Computed values

compound	space group	case	theory	remark	result
tetragonal SiS₂	-	under +3.38% shear between [110] and [001]	r²SCAN	-	avg. NN distance rNN 2.135 Å; minimum distance from S to its nearest neighbors 2.132 Å; longest S bond length in the first coordination shell 2.143 Å
Cs2TlCl3	Immm	+1.5% biaxial strain in the (001) plane, other dimensions held	HSE06	-	avg. NN distance rNN 3.390 Å; minimum distance from Cs to its nearest neighbors 3.457 Å; longest Cs bond length in the first coordination shell 3.579 Å
SnSc₂Sb	R3̄m	in the unit cell of Sc₂SnAs	r²SCAN	-	avg. NN distance rNN 2.829 Å; ⟨d⟩ from the Sb site to its 6 NNs 2.806 Å
AgSnGaF6	P3	+3% biaxial strain in the (0001) plane, other dimensions held	r²SCAN	doubtful: two programs disagree under PBEsol	avg. NN distance rNN 2.020 Å; longest Ag bond length in the first coordination shell 2.629 Å
InGaSSe	P63mc	+2.25% shear strain between [1-100] and [0001]	HSE06+D3	-	avg. NN distance rNN 2.491 Å; minimum distance from Se to its nearest neighbors 2.587 Å; longest Se bond length in the first coordination shell 2.588 Å
TlY₂RbS₄	P6̄m2	in the unit cell of RbY₂TlSe₄	r²SCAN	-	avg. NN distance rNN 2.984 Å; ⟨d⟩ from the S site to its 3 NNs 2.828 Å
AgCuRu₂	Pmmm	in the unit cell of Ru₂IrAg	PBEsol	-	avg. NN distance rNN 2.536 Å; ⟨d⟩ from the Cu site to its 12 NNs 2.668 Å
RhIrZrMg	F4̄3m	in the unit cell of MgTiIrRh	r²SCAN	-	avg. NN distance rNN 2.662 Å; ⟨d⟩ from the Zr site to its 8 NNs 2.662 Å
SnZrScN	P3̄m1	in the unit cell of ScTiSnN	r²SCAN	-	avg. NN distance rNN 2.391 Å; ⟨d⟩ from the Zr site to its 3 NNs 2.234 Å
Sc2In3AlN6	Cmmm	on the lattice of Sc2Ga3AlN6	HSE06	-	avg. NN distance rNN 2.073 Å; ⟨d⟩ from the In site to its 6 NNs 2.182 Å
Fe₂RuOsP₈	C2/m	ε = +2% along [001], all other strain components zero	HSE06	-	avg. NN distance rNN 2.264 Å; minimum distance from Fe to its nearest neighbors 2.266 Å; longest Fe bond length in the first coordination shell 2.278 Å
Li3NbO4	I4/mmm	+1.5% biaxial strain in the (110) plane, other dimensions held	r²SCAN	-	avg. NN distance rNN 2.012 Å; minimum distance from O to its nearest neighbors 1.910 Å; longest O bond length in the first coordination shell 2.380 Å
Mo₂AgLaO₈	I4̄	biaxially strained by +3% in the (001) plane, cell otherwise fixed	r²SCAN	-	avg. NN distance rNN 1.907 Å; minimum distance from O to its nearest neighbors 1.780 Å; longest O bond length in the first coordination shell 1.783 Å
SnInLi₆	P6̄m2	in the unit cell of Mg₆InSn	r²SCAN	-	avg. NN distance rNN 3.007 Å; ⟨d⟩ from the Li site to its 12 NNs 3.165 Å
hexagonal Sb₂Te	P3̄m1	ε = +1.6% along [11̄00], all other strain components zero	r²SCAN+D3(BJ)	-	avg. NN distance rNN 2.986 Å; minimum distance from Te to its nearest neighbors 3.007 Å; longest Te bond length in the first coordination shell 3.183 Å
Ga₂PAs	P3m1	biaxially strained by +1% in the (0001) plane, cell otherwise fixed	r²SCAN	-	avg. NN distance rNN 2.401 Å; minimum distance from P to its nearest neighbors 2.378 Å; longest P bond length in the first coordination shell 2.407 Å